Calculated properties

[DD-r2SCANH with spin-orbit coupling] CsAuO2 (Cmcm): computed band gap = 4.74 eV
[HSE06 hybrid DFT] MnFeF4 (I41md): computed band gap = 3.67 eV